Simulation summary

the aqueous cleavage of the Hf-N bond of HfF3-NH2 (a cluster model of the oxidised surface of a nitride of Hf) by F⁻, 3 further explicit waters, etchant at 1 mol/L, a path on which the metal first binds the new group by ωB97M-V/SMD//B3LYP-D4 (remark: this method missed its lab check; includes the metal's uptake of water; the metal may hold too few waters) => electronic energy of the reactant complex relative to the isolated reactants -220.4 kJ mol⁻¹, electronic energy of the Hf–F bond-forming first transition state with respect to the separated reactants -203.0 kJ mol⁻¹, ΔEel of the intermediate vs. separated reactants (scissile bond intact, new non-aqua ligand on the metal) -263.5 kJ mol⁻¹, TS2 electronic energy (Hf-N bond breaks, vs. free reactants) -217.9 kJ mol⁻¹, E_elec(PC) rel. to isolated reactants -262.6 kJ mol⁻¹
amorphous mixed oxide of indium, gallium and zinc in the atomic proportions 10:1:1, In atom (bonded to 6 O; 3.86 Å from the defect) at an O vacancy (charge +2; the missing O was bonded to 4 In; nearest metals In at 2.1 Å, In at 2.2 Å, In at 2.5 Å, In at 2.7 Å and In at 3.0 Å) by LAK on r2SCAN geometries (remark: such values missed their lab check, which had only other elements; a learned potential made the glass; includes a lasting rearrangement of the glass) => C_Q (e²qQ/h) of ¹¹⁵In -175 MHz
rutile (titanium dioxide), gallium–vacancy complex (Ga_Ti–Va_O), charge 0, spin 1/2, about C1 symmetry, nucleus: O with 3 Ti at 1.86 to 2.01 Å, 2.01 Å from the atom with the most spin by r2SCAN on HSE06 geometries (remark: the defect's images may have set the spin's place; the sign means little, as η is near 1) => eQV_zz/h at the ¹⁷O nucleus -1.16 MHz
InAlP₂:Zn (P-4m2, [Zn] = 6.8×10²⁰ cm⁻³, 6.25% of Al sites), ordered-alloy model without spin-orbit coupling, periodic arrangement of neutral dopant atoms, undoped bulk r2SCAN cell dimensions by HSE06 on r2SCAN geometries (remark: this method missed its lab check) => c-axis optical mass m*_opt (undoped host, rigid bands, same hole concentration) 0.710 m0, rigid-band in-plane (⊥ c) optical effective mass of the undoped host at the same hole density 0.606 m0
amorphous InGaZnO₄ quenched at 3 K/ps, Ga atom (neighbours O at 1.80, 1.82 and 1.83 Å; nearest metal Ga at 2.59 Å; 1.74 Å from the defect) at an O vacancy holding one H (charge 0; as H on metal; the missing O was bonded to 3 Ga; nearest metals Ga at 1.7 Å, Ga at 1.9 Å, Ga at 2.2 Å, Ga at 3.0 Å and Zn at 3.4 Å) by HSE06 on r2SCAN geometries (remark: a learned potential made the glass; this form is never the stable one in HSE06) => s-channel spin population in the atom's projector augmented-wave sphere 0.033 electrons, p-orbital spin population in the atom's PAW sphere 0.071 electrons, d-projected spin population within the atomic PAW sphere 0.021 electrons
the aqueous cleavage of the Al-O bond of Al(OH)F(H2O)-OAl(OH)2(H2O) (a cluster model of Al2O3) by HF2⁻, 3 further explicit waters, etchant at 1 mol/L, a path on which the metal first binds the new group by PBE0-D3(BJ)/SMD//B3LYP-D4 (remark: this method missed its lab check; includes the metal's uptake of water; the metal may hold too few waters; forms with a further bridge, which can be much lower, were left out) => Gibbs free energy change from the separated reactants to the product complex at 25 °C -66.0 kJ mol⁻¹
amorphous indium gallium oxide with an atomic In:Ga ratio of 1:2, In atom (bonded to 5 O; to 6 O without the defect; 3.21 Å from the defect) at an O vacancy (charge +2; the missing O was bonded to 3 Ga; nearest metals Ga at 2.1 Å, Ga at 2.4 Å, Ga at 2.5 Å, In at 3.2 Å and Ga at 3.3 Å) by HSE06 on r2SCAN geometries (remark: such values missed their lab check, which had only other elements; a learned potential made the glass) => C_Q (e²qQ/h) of ¹¹⁵In -391 MHz
reaction SiH3CH3* → CH3* + SiH3* on Ni/Si-terminated NiSi(111) precovered with 5.2 CH3 per nm², slab area 1.16 × 10⁻¹⁴ cm² per cell by RPBE//rev-vdW-DF2 (remark: the barrier may be too high, as the path starts above the reactants' lowest state; the layer rearranges into a higher form than its reference, and a lower one may exist; the clean surface was searched harder than the layer; it binds differently on the clean surface) => transition-state energy relative to that on the clean surface, both referenced to the gas phase 0.94 eV
amorphous indium gallium oxide with an atomic In:Ga ratio of 2:1, O atom (of a hydroxyl; neighbours In at 2.13 Å (which has 6 O), In at 2.16 Å (6 O); H at 0.985 Å; 0.98 Å from the defect) at interstitial H (charge +1; as a hydroxyl; nearest metals In at 2.5 Å, In at 2.6 Å, In at 2.7 Å, In at 2.7 Å and Ga at 3.2 Å) by r²SCAN (remark: such values missed their lab check; a learned potential made the glass) => electric quadrupole coupling constant C_Q of the O-17 nucleus -5.59 MHz, η (EFG) 0.54
amorphous In-Ga-Zn oxide (In:Ga:Zn = 5:1:3), O atom (bonded to 3 In and 1 Zn; 2.70 Å from the defect) at an O vacancy (charge +2; the missing O was bonded to 2 In and 2 Zn; nearest metals In at 2.1 Å, Zn at 2.4 Å, In at 2.6 Å, Zn at 2.8 Å and Zn at 2.8 Å) by r²SCAN (remark: such values missed their lab check; a learned potential made the glass; includes a lasting rearrangement of the glass) => electric quadrupole coupling constant C_Q of the O-17 nucleus 2.40 MHz, η (EFG) 0.81
amorphous mixed oxide of indium, gallium and zinc in the atomic proportions 1:4:1, O atom (of a hydroxyl; neighbours Ga at 1.93 Å (which has 4 O), Ga at 1.98 Å (5 O); H at 1.003 Å; 1.0 Å from the defect) at interstitial H (charge +1; as a hydroxyl; nearest metals Ga at 2.3 Å, Ga at 2.4 Å, Ga at 2.7 Å, Ga at 3.0 Å and Ga at 3.0 Å), broadening = 1 eV, energy calibrated to expt. ZnO peak by LAK with a full core hole on r2SCAN geometries (remark: not checked against measurements; a learned potential made the glass) => O K-edge absorption cross section at the 1st of 3 peaks 1.13 Mb, X-ray absorption cross-section σ at the 2nd of 3 O K-edge peaks 1.14 Mb, O K-edge XANES intensity at the top of peak 3 of 3 (as a cross section) 1.14 Mb
N(CH₃)₂-precovered (2.7 nm⁻²), Si-terminated CoSi₂(111) with adsorbed Co(CO)₃(NO), slab area 1.12 × 10⁻¹⁴ cm² per cell by rev-vdW-DF2 => Bader charge on the adsorbate (net) -0.15 e, Δφ on adsorption 0.33 eV, top harmonic vibrational frequency of the adsorbed species 2044 cm^-1